freestanding (010)-oriented antipolar Pbca Hf0.5Zr0.5O2 thin film with a thickness of 6 cation layers, indexed on a 10.0 × 5.2 × 5.1 Å cell, Hf and Zr in alternate planes, at +1.5% biaxial strain, bare; r2SCAN+rVV10 (remark: not checked against measurements); ⟨d_M–O⟩ for μ_2-O at the higher-E_vac surface: 1.96 Å; avg. O Bader charge (bound to 2 cations, higher-E_vac face): -1.21 e; ⟨d_M–O⟩ for μ_3-O at the higher-E_vac surface: 2.10 Å; avg. O Bader charge (bound to 3 cations, higher-E_vac face): -1.33 e; ⟨d_M–O⟩ for μ_4-O at the higher-E_vac surface: 2.28 Å; avg. O Bader charge (bound to 4 cations, higher-E_vac face): -1.38 e
gas-phase dissociative electron attachment e⁻ + SeCl(NMe2) → Se(NMe2)⁻ + Cl; r2SCAN-D4//ωB97X-D3(BJ) (remark: not checked against measurements); thermodynamic energy threshold E_thr at 0 K: 1.25 eV